First-principles data

(0 1 0) orthorhombic Pd3Sb2 surface in Ibam, film 5.4 angstroms in thickness by r²SCAN → calculated band gap 0.0 eV
PtAg5, (10-10) film, about 13 Å thick ({11-20} on the underlying hexagonal axes), with Hg for the outermost Ag by HSE → calculated band gap 0.0 eV
(0 1 0) orthorhombic Ca4AuSnN2 surface in Amm2, film 7.0 angstroms in thickness by HSE → calculated band gap 0.0 eV
(1 0 1) tetragonal CuSn4 surface in P4/nbm, film 6.4 angstroms in thickness by GGA-PBEsol → calculated band gap 0.0 eV
orthorhombic YHfIr2 in Immm by DFT-LDA → calculated band gap 0.0 eV
(1 0 0) orthorhombic GaAlN2 surface in Pca2_1, film 8.2 angstroms in thickness by HSE06@PBE → calculated band gap 3.3 eV
triclinic Ag3AuAl4S2Te6 in P1 by HSE → calculated band gap 1.8 eV
(1 0 0) tetragonal LaPdMnGe2 surface in I-4m2, film 8.5 angstroms in thickness by HISS → calculated band gap 0.0 eV